{"compound": "the reaction Nb(N(CH3)2)5(g) + 2 SiHCl3(g) → NbSi2(s) + 5 CH3NCH2(g) + 1/2 H2(g) + 6 HCl(g)", "method": "ωB97M(2) with measured sublimation enthalpies and rev-vdW-DF2's formation energy of the solid", "remark": "the same calculation in ωB97M-V missed its lab check", "ΔHr at 298 K [eV]": 8.32}
{"compound": "the reaction Ir(EtCp)(cod)(g) + 9/2 CH3CH2OH(g) → Ir(s) + 9/2 CH3CHO(g) + 15/2 C2H4(g)", "system": "cod: 1,5-cyclooctadiene", "method": "CCSD(T) with measured sublimation enthalpies", "ΔHr at 298 K [eV]": 5.94}
{"compound": "reaction 3 Ir(EtCp)(cod)(g) + 5/2 Si2H6(g) → Ir3Si5(s) + 3 cyclo[C(CHCH3)CHCHCHCH](g) + 3 CHCCCH(g) + 6 C2H2(g) + 18 H2(g)", "system": "cod: 1,5-cyclooctadiene", "method": "ωB97M(2) with measured sublimation enthalpies and rev-vdW-DF2's formation energy of the solid", "remark": "the same calculation in ωB97M-V missed its lab check", "ΔHr at 298 K [eV]": 26.72}
{"compound": "the reaction 2 Ni(acac)2(g) + 1/2 Si2Cl6(g) + 31/2 H2(g) → Ni2Si(s) + 10 C2H4(g) + 3 HCl(g) + 8 H2O(g)", "system": "acac: acetylacetonate", "method": "ωB97M(2) with measured sublimation enthalpies and rev-vdW-DF2's formation energy of the solid", "remark": "the same calculation in ωB97M-V missed its lab check", "ΔHr at 298 K [eV]": 2.31}
{"compound": "reaction 1/2 [CoCl2]2(g) + 3 SiH3N(CH3)2(g) → CoSi2(s) + 3 CH3NCH2(g) + SiCl2(g) + 6 H2(g)", "method": "ωB97M(2) with measured sublimation enthalpies and rev-vdW-DF2's formation energy of the solid", "remark": "the same calculation in ωB97M-V missed its lab check", "ΔHr at 298 K [eV]": 2.28}
{"compound": "reaction of gaseous TiCl4 with 8 SiHCl3(g) to give solid TiSi2, 4 SiCl4(g), 2 SiCl2(g) and 8 HCl(g)", "method": "ωB97M-V with measured sublimation enthalpies and rev-vdW-DF2's formation energy of the solid", "remark": "this method missed its lab check", "ΔHr at 298 K [eV]": 8.08}
{"compound": "reaction 3/2 Zn(C2H5)2(g) + 1/2 [RhCl3]2(g) → Rh(s) + 3/2 ZnCl2(g) + 3/2 C2H4(g) + 3/2 C2H6(g)", "method": "ωB97M(2) with measured sublimation enthalpies", "remark": "the same calculation in ωB97M-V missed its lab check", "ΔHr at 298 K [eV]": -4.62}
{"compound": "reaction Ru(C6H6)(chd)(g) + 6 Al(C2H5)3(g) → RuAl6(s) + 2 C6H6(g) + 17/2 C2H4(g) + 19/2 C2H6(g) + 1/2 H2(g)", "system": "chd: 1,3-cyclohexadiene", "method": "ωB97M(2) with measured sublimation enthalpies and rev-vdW-DF2's formation energy of the solid", "remark": "the same calculation in ωB97M-V missed its lab check", "ΔHr at 298 K [eV]": -1.90}
{"compound": "reaction Ir(EtCp)(cod)(g) + AlI3(g) + 9/2 H2(g) → IrAl(s) + 15/2 C2H4(g) + 3/2 I2(g)", "system": "cod: 1,5-cyclooctadiene", "method": "ωB97M(2) with measured sublimation enthalpies and rev-vdW-DF2's formation energy of the solid", "remark": "the same calculation in ωB97M-V missed its lab check", "ΔHr at 298 K [eV]": 4.75}
{"compound": "reaction Ta(CH3O)5(g) + 4 [AlCl3]2(g) + 7 H2(g) → Al3Ta(s) + 5 Al(CH3O)Cl2(g) + 14 HCl(g)", "method": "ωB97M(2) with measured sublimation enthalpies and rev-vdW-DF2's formation energy of the solid", "remark": "the same calculation in ωB97M-V missed its lab check", "ΔHr at 298 K [eV]": 18.17}
{"compound": "the reaction 3 Cu(P(CH3)3)Cp(g) + 4 Al(C2H5)3(g) → Cu3Al(s) + 3 AlCp(g) + 3 P(CH3)3(g) + 12 C2H4(g) + 6 H2(g)", "method": "ωB97M(2) with measured sublimation enthalpies and rev-vdW-DF2's formation energy of the solid", "remark": "the same calculation in ωB97M-V missed its lab check", "ΔHr at 298 K [eV]": 11.86}
{"compound": "the reaction MoCl5(g) + 5/2 SiH4(g) → Mo(s) + 5/2 SiCl2(g) + 5 H2(g)", "method": "CCSD(T) with measured sublimation enthalpies", "ΔHr at 298 K [eV]": -1.07}
{"compound": "reaction 3 MoCl4(g) + SiHCl3(g) + 7 H2(g) → Mo3Si(s) + 15 HCl(g)", "method": "CCSD(T) with measured sublimation enthalpies and rev-vdW-DF2's formation energy of the solid", "ΔHr at 298 K [eV]": -1.04}
{"compound": "net deposition reaction Mo(CO)6 (g) + 2 SiH4 (g) -> MoSi2 (s) + 6 CO (g) + 4 H2 (g)", "method": "ωB97M(2) with measured sublimation enthalpies and rev-vdW-DF2's formation energy of the solid", "remark": "the same calculation in ωB97M-V missed its lab check", "ΔHr at 298 K [eV]": 1.26}
{"compound": "reaction 4/3 RuOF4(g) + 4/3 SiH4(g) → Ru(s) + 1/3 RuO4(g) + 4/3 SiF4(g) + 8/3 H2(g)", "method": "ωB97M-V with measured sublimation enthalpies", "remark": "this method missed its lab check", "ΔHr at 298 K [eV]": -12.70}
{"compound": "reaction CoH(PF3)4(g) + 1/2 Si2Cl6(g) + H2(g) → CoSi(s) + 4 PF3(g) + 3 HCl(g)", "method": "ωB97M-V with measured sublimation enthalpies and rev-vdW-DF2's formation energy of the solid", "remark": "this method missed its lab check", "ΔHr at 298 K [eV]": 1.78}
{"compound": "reaction Ni(iPr-dad)2(g) + 2 SiH2I2(g) → NiSi2(s) + 2 CH3C(CH2)NH2(g) + 2 CH2CNH(g) + 3 C2H4(g) + 4 HI(g)", "system": "iPr-dad: 1,4-diisopropyl-1,4-diazabutadiene", "method": "ωB97M-V with measured sublimation enthalpies and rev-vdW-DF2's formation energy of the solid", "remark": "this method missed its lab check", "ΔHr at 298 K [eV]": 6.42}
{"compound": "reaction 14 Al(CH3)2Cl(g) + TiI4(g) → Al3Ti(s) + 7 Al(CH3)Cl2(g) + 4 AlI(g) + 21 CH3(g)", "method": "CCSD(T) with measured sublimation enthalpies and rev-vdW-DF2's formation energy of the solid", "ΔHr at 298 K [eV]": 41.34}
{"compound": "the reaction 5 Nb(CH3)3Cl2(g) + 3/2 Si2Cl6(g) + 17 H2(g) → Nb5Si3(s) + 15 CH4(g) + 19 HCl(g)", "method": "ωB97M-V with measured sublimation enthalpies and rev-vdW-DF2's formation energy of the solid", "remark": "this method missed its lab check", "ΔHr at 298 K [eV]": -8.72}
{"compound": "the reaction 5 Al(C2H5)3(g) + TiCl4(g) → TiAl(s) + 4 Al(C2H5)2Cl(g) + 7/2 C2H4(g) + 7/2 C2H6(g)", "method": "ωB97M(2) with measured sublimation enthalpies and rev-vdW-DF2's formation energy of the solid", "remark": "the same calculation in ωB97M-V missed its lab check", "ΔHr at 298 K [eV]": -1.08}
{"compound": "reaction Ni(dmap)2(g) + SiH3N(CH3)2(g) → NiSi(s) + 2 CH3N(CH3)CH2C(CH3)O(g) + CH3NCH2(g) + 3 H2(g)", "system": "dmap: 1-dimethylamino-2-propoxide", "method": "ωB97M(2) with measured sublimation enthalpies and rev-vdW-DF2's formation energy of the solid", "remark": "the same calculation in ωB97M-V missed its lab check", "ΔHr at 298 K [eV]": 1.85}
{"compound": "reaction Co(Me-amd)2(g) → Co(s) + 2 CH3CN(g) + 2 HCN(g) + H2(g) + 2 CH4(g)", "system": "Me-amd: N,N'-dimethylacetamidinate", "method": "ωB97M(2) with measured sublimation enthalpies", "remark": "the same calculation in ωB97M-V missed its lab check", "ΔHr at 298 K [eV]": 1.37}
{"compound": "reaction 2 Ru(dmbd)(CO)3(g) + 3 SiH2I2(g) → Ru2Si3(s) + 6 C2H2(g) + 6 CO(g) + 7 H2(g) + 3 I2(g)", "system": "dmbd: 2,3-dimethylbutadiene", "method": "ωB97M(2) with measured sublimation enthalpies and rev-vdW-DF2's formation energy of the solid", "remark": "the same calculation in ωB97M-V missed its lab check", "ΔHr at 298 K [eV]": 19.25}
{"compound": "reaction Cu(hfac)2(g) + 4 [AlH(CH3)2]2(g) → CuAl2(s) + 2 Al(hfac)(CH3)2(g) + 4 Al(CH3)3(g) + 4 H2(g)", "system": "hfac: hexafluoroacetylacetonate", "method": "ωB97M(2) with measured sublimation enthalpies and rev-vdW-DF2's formation energy of the solid", "remark": "the same calculation in ωB97M-V missed its lab check", "ΔHr at 298 K [eV]": -2.81}
{"compound": "reaction Sc(acac)3(g) + 3 [AlCl3]2(g) + 6 H2(g) → Al3Sc(s) + 3 Al(acac)Cl2(g) + 12 HCl(g)", "system": "acac: acetylacetonate", "method": "ωB97M(2) with measured sublimation enthalpies and rev-vdW-DF2's formation energy of the solid", "remark": "the same calculation in ωB97M-V missed its lab check", "ΔHr at 298 K [eV]": 13.64}
{"compound": "the reaction Ta((CH3)3CN)(N(CH3)2)3(g) + 2 SiH2I2(g) → TaSi2(s) + CH3C(CH2)CH3(g) + 2 CH3NCH2(g) + 2 HCN(g) + 7/2 H2(g) + 4 HI(g)", "method": "ωB97M-V with measured sublimation enthalpies and rev-vdW-DF2's formation energy of the solid", "remark": "this method missed its lab check", "ΔHr at 298 K [eV]": 7.60}